Calculations on LaCoNiAs2 [I-4m2] (-2% uniaxial strain along [001]) with PBEsol+SOC yield a total magnetic moment per atom of 0.10 Bohr magnetons per atom. With LDA, we obtain for Ti₄PtCu [P4/mmm] (remark: doubtful: it includes the strain energy of another functional's geometry) an enthalpy of formation of -0.38 eV/atom. Calculations on TaVSn₂ [I4mm] (P = 2 GPa) with r²SCAN yield a minimum optical phonon frequency ω_min at the Γ point (imaginary modes negative) of 68.75 cm-1. Experimentally, CoAl3 (phase not stated) has a formation enthalpy of -36.4 kcal/mol, or -0.395 eV/atom (298 K). With MS-B86bl, we obtain for CoAl3 [P63/mmc] an enthalpy of formation of -0.38 eV/atom. With vdW-DF2, we obtain for BaTa2O6 [C2/m] an enthalpy of formation of -3.37 eV/atom. With PBEsol, we obtain for GaAl₃N₂As₂ [P3m1] an enthalpy of formation of -0.38 eV/atom. With vdW-DF-cx, we obtain for RbRhS₂ [P3̄m1] an effective mass of electrons of 0.43 m0. With r²SCAN, we obtain for KRb₂InCl₆ [R3̄] (remark: doubtful) a m_h* (harmonic average over directions) of 3.103 m0.